DFT results

[HSE] La3YTa2Nb2O16 in C2 (remark: doubtful: it includes the strain energy of another functional's geometry): ΔE_mix vs. C2 La2TaNbO8 and C2 Y2TaNbO8 = 9.348 meV atom⁻¹